NiRhCo (P3m1) / SevenNet-0 (machine-learned potential) / mean atomic volume: 12 Å³/atom
ZnTe (zinc telluride) / PET-MAD-S 1.6 (machine-learned potential) / Voigt–Reuss–Hill shear modulus: 24.28 GPa / modulus of elasticity (Hill average): 62.21 GPa / elastic tensor component C11: 68.47 GPa / elastic tensor component C12: 36.88 GPa / elastic tensor component C44: 32.38 GPa; vs measured: shear modulus = 23.5 GPa, Young's modulus = 61.1 GPa, C11 = 72.2 GPa (cubic), C12 = 40.9 GPa (cubic), C44 = 31.15 GPa (cubic, single crystal, 298 K)